DFT results

| formula | theory | remark | result |
|---|---|---|---|
| a-Si0.92B0.08O1.76N0.13 | r2SCAN+rVV10 | a learned potential made the glass | mass density 2.207 g/cm3; Young's modulus of elasticity 69.993 GPa; average cation coordination number 3.918; mean bond length ⟨d⟩ 1.619 angstrom; energy of formation -2.758 eV atom⁻¹ |
| a-SiO2-GeO2-Nb2O5-Ga2O3 (molar ratio 63.2:21.8:8.6:6.3) | r2SCAN+rVV10 | a learned potential made the glass | mass density 3.01 g/cm3 |